First-principles data

| Crystal | Space group | System | Method | Remark | Result |
|---|---|---|---|---|---|
| polar orthorhombic (Pca21) HfO2 with La on 6.25% of the cation sites and compensating vacancies on 1.56% of the O sites | - | clamped to the polar phase's (001) plane at +1% biaxial strain, in its own lowest orientation, one quasi-random Hf30La2O63 cell | GGA-PBEsol | not checked against measurements | shortest axis of the pseudocubic unit cell 5.023 Å; intermediate pseudocubic lattice parameter 5.094 Å; pseudocubic long-axis length 5.312 Å |
| clean Ir(111) surface | - | intact adsorbed PCl3, 0.98 nm⁻² coverage | r2SCAN on r2SCAN+rVV10 geometries | at best metastable, as a reacted form is lower | work function after adsorption 5.14 eV |
| amorphous Ga-Zn oxide (Ga:Zn = 5:1) | - | O atom (neighbours Ga at 1.86 Å (which has 4 O), Ga at 1.89 Å (5 O), Zn at 2.04 Å (4 O)), defect-free, quenched sample 2, 1 eV broadening, energy scale calibrated to ZnO's measured peak | r2SCAN with half a core hole | such values missed their lab check; a learned potential made the glass | X-ray absorption onset E_onset at the O K edge (0.25 Mb criterion) 532.59 eV; centroid energy of the O K-edge absorption spectrum between 528 and 548 eV 538.84 eV; position of the 1st of 3 absorption peaks at the O K edge 535.3 eV; O K-edge XAS peak position (peak 2 of 3) 537.5 eV; hν at O K-edge XAS peak 3 of 3 540.4 eV |
| monoclinic ZrO2 | P21/c | Ru on Zr's site, charge 0, spin 1, about C1 symmetry, nucleus: O with 1 Ru at 1.89 Å and 2 Zr at 2.11 to 2.21 Å, 1.89 Å from the atom with the most spin | PBEsol on HSE06 geometries | - | isotropic hyperfine interaction with the oxygen-17 nucleus -3.13 MHz; anisotropic part b of the ¹⁷O hyperfine interaction (A∥ = a_iso + 2b) 7.56 MHz; ¹⁷O quadrupole coupling constant -3.29 MHz; net spin within the atom's Voronoi cell 0.194 electrons |
| Si on the Ni sublattice at the Σ7 (321)[-111] symmetric tilt GB of CsCl-ordered NiAl | - | solute swapped for a Ni atom 0.6 Å from the plane of the boundary, one per 0.92 nm² of boundary area | r²SCAN | not checked against measurements | ΔE_seg from a substitutional site in bulk NiAl (negative = attractive) -0.50 eV |
| zinc-blende GaP | F-43m | Cu on Ga's site, charge 0, spin 1, about C3v symmetry, nucleus: P with 1 Cu at 2.27 Å and 3 Ga at 2.34 Å, 2.27 Å from the atom with the most spin | HSE | sensitive to the k-mesh; rough, as it's sensitive to the k-mesh; the isotropic part lacks core polarization | smallest-magnitude principal value of the ³¹P hyperfine tensor -4.15 MHz; intermediate-magnitude principal value of the ³¹P hyperfine tensor -4.15 MHz; strongest principal phosphorus-31 hyperfine coupling -18.9 MHz |
| RuCl2(CO)2 adsorbate on the Al/Ru-terminated RuAl(110) facet | - | - | optB88-vdW//rev-vdW-DF2 | the same calculation in rev-vdW-DF2 missed its lab check | ΔE_form, energy zero set by solid Ru and CH4, H2O, HCl and H2 gases -0.24 eV |
| (0001)-oriented hexagonal La2O3 with a hydroxylated surface carrying 10.0 OH sites per nm² | - | C atom (in C3H7AlO; bonded to H, O and 2 C) of the adsorbed product of the step O-H* + O-AlMe(OiPr)* → (O)2Al(OiPr)* + CH4 (earlier: AlMe2(OiPr) monomer binds at O-H and loses Me as CH4), 0.83 nm⁻² coverage | r2SCAN on r2SCAN+rVV10 geometries | one of several forms of this termination; the surface is metastable, as it has a lower form; the product may have lower forms; a little less sure, as it converged slowly | Bader charge of C with the core hole (hole charge included) -0.51 e; screening electrons gained by the adsorbate with the core hole (Bader count, which overstates charge transfer) 0.11 |
| c-In2O3 | - | Mn-for-In substitution, In site of C2 symmetry, q = +2, 2 unpaired e⁻, no free-carrier scattering, nd = 1×10²⁰ cm⁻³ | r2SCAN + T-matrix and Boltzmann transport | this method missed its lab check on dopants that give free carriers; the defect's scattering is probably a little low; leaves out scattering by the defect's spin or reorientation; sensitive to a small gap between the defect's levels | drop in κ_lat at room temperature 13 %; thermal resistivity increment ΔW (300 K) 11 m K/kW |
| tetragonal HfAl3 | I4/mmm | free-standing (001) nanofilm (thickness 1.99 nm), D0₂₂ structure, 9 atomic layers, Al-terminated on both faces, 300 K, current along [110] | r²SCAN | not checked against measurements | width-normalized ballistic conductance 10.4 G₀/nm; ballistic electrical conductance divided by cross-section area 0.404 ×10¹⁵ S/m²; conductance per unit cross section relative to bulk in the ballistic limit 0.869; electrical conductivity normalized to the bulk value for the same constant relaxation time 0.616 |
| RhAl | Pm-3m | Fe migration by the vacancy mechanism, on Al's site, paired with a vacancy of Al, rich limits set by the pure elements or spontaneous vacancies, ignoring other compounds | optB86b-vdW on r2SCAN geometries | the same calculation in r2SCAN missed its lab check; diffusion in real samples may be far faster | activation energy for diffusion including vacancy formation in the rhodium-rich limit 2.57 eV; activation energy for diffusion including vacancy formation in the aluminum-rich limit 4.30 eV |
| beta-Ga2O3 | - | complex formed by a C-for-O substitution and a Sn-for-Ga substitution, charge 0, spin 1/2, on the Ga site with 6 O at a mean 2.00 Å and the O site with 3 Ga at a mean 1.87 Å, about Cs symmetry, nucleus: Ga with 6 O at 1.95 to 2.11 Å, 3.36 Å from the atom with the most spin | DD-PBE0 on HSE06 geometries | this charge is never the stable one | e²qQ/h for ⁶⁹Ga 13.3 MHz; net spin within the atom's Voronoi cell 0.000 electrons |
| near-interface N_O in an a-Al2O3/a-InGaZn4O7 stack | - | d = 1.0 Å from interface 1 into a-InGaZn4O7, first shell 1 Al / 2 Ga / 1 Zn | HSE | one site in one model | total spin moment in charge state +5 0.00 μ_B; shortest bond length of the N atom, to O, charge state +5 1.207 Å; IAO charge on the nitrogen atom (q = +5) 0.38 e |
| bare InP(110) surface | - | neutral S atom on P's site, A = 1.47 nm² per surface cell | HSE06-D3(BJ)//r2SCAN+rVV10 | r2SCAN+rVV10 missed its lab check; its electronic state is in doubt; may include the trapping of the dopant's carrier | ΔE_seg(L6→L1, the top layer), negative for favourable segregation -1.11 eV; E(layer 2) − E(layer 6) -0.54 eV; segregation energy from the sixth atomic layer to the third atomic layer, negative if favourable -0.27 eV; segregation energy from layer 6 to layer 4, negative if favorable -0.18 eV |
| CH3CH* fragmentation step giving CH3* + CH* on a Ti5Si3(0001) slab with an Si/Ti mixed termination | - | - | harmonic transition-state theory on RPBE//rev-vdW-DF2 | the program warned about an electronic state | log10 of the forward rate constant in s⁻¹ at 200 °C 2.5; log10 of the forward rate constant in s⁻¹ at 300 °C 4.6; log10 of the forward rate constant in s⁻¹ at 400 °C 6.1; base-10 logarithm of the per-site reverse rate constant in s⁻¹ at 300 °C and unit coverages -2.5 |
| trimethylsilylated α-cristobalite SiO2(101) (2.4 OSiMe3/nm², 2.4 OH/nm²) | - | Hf atom (in a molecule with no bond to the surface; bonded to 4 N) of intact adsorbed Hf(NEt2)4, 0.61 nm⁻² coverage | PBEsol ΔSCF on r2SCAN+rVV10 geometries | not checked against measurements; one of several forms of this termination; less sure for a transition metal in a compound | core-level Hf 4f7/2 binding-energy shift (relative to Hf bonded to 4 N in gaseous Hf(NEt2)4) -0.63 eV |